1. Au$_8$Mg$_2$Sb in C2/m: r²SCAN states at Fermi level with spin-orbit coupling 0.30 per eV per atom
2. CsCu4S3 in P4/mmm: r²SCAN elastic constant (C11) 99.5 GPa, elastic constant (C12) 15.7 GPa, elastic constant (C13) 38.8 GPa, elastic constant (C33) 70.3 GPa, elastic constant (C44) 25.3 GPa, elastic constant (C66) 15.3 GPa
3. HfTi2Si2 in P4/mbm: r²SCAN states at the Fermi level per eV per atom of its element (Hf 5d) 0.86, states at the Fermi level per eV per atom of its element (Ti 3d) 1.08, states at the Fermi level per eV per atom of its element (Si 3p) 0.13
4. V$_4$C$_2$P in Cmcm: r²SCAN interband ε2 (0.5 eV) 92, interband ε2 (0.75 eV) 54, interband ε2 (1 eV) 47, interband ε2 (1.25 eV) 42, interband ε2 (1.5 eV) 39, interband ε2 (2 eV) 21
5. VMgP$_2$O$_7$ in C2: r²SCAN+U shear modulus 70.7 GPa, Young's modulus 180 GPa, Poisson ratio 0.27, density 3.44 g/cm³, hydrostatic bulk modulus 130 GPa, universal anisotropy index 0.81
6. ZnHPO$_4$·H$_2$O in P$\bar{1}$: r²SCAN+rVV10 bulk over shear modulus 2.43, longitudinal sound speed 5.28 km/s, transverse sound speed 2.72 km/s, mean sound speed 3.05 km/s, Debye temperature 430 K, minimum lattice thermal conductivity 1.3 W/(m K)
7. Sc$_6$CN$_2$S$_3$ in C2/m: r²SCAN permittivity at 633 nm (ε1) 5.1, permittivity at 633 nm (ε2) 2.7
8. ZnN$_6$O$_{14}$ in Fdd2: r²SCAN+rVV10 volume 12.1 Å³/atom
9. CeAsO$_3$ in P2$_1$/m: r²SCAN+U elastic constant (C46) 3.4 GPa
10. SnNiLiO$_4$ in Imma: r²SCAN+U sizes of spin moments (with spin-orbit coupling, Ni) 1.01 μB, net spin moment (with spin-orbit coupling) 1.00 μB per formula unit
11. ZnCu$_2$Mg$_2$ in C2/c: r²SCAN (remark: metallic, and in good metals electrons carry most of the heat) bulk over shear modulus 2.27, longitudinal sound speed 4.81 km/s, transverse sound speed 2.53 km/s, mean sound speed 2.83 km/s, Debye temperature 337 K, minimum lattice thermal conductivity 0.88 W/(m K)
12. BaRhPdSi2 in I-4m2: r²SCAN nearest neighbours (Pd–Si) 2.39 Å, nearest neighbours (Rh–Si) 2.39 Å, nearest neighbours (Ba–Si) 3.49 Å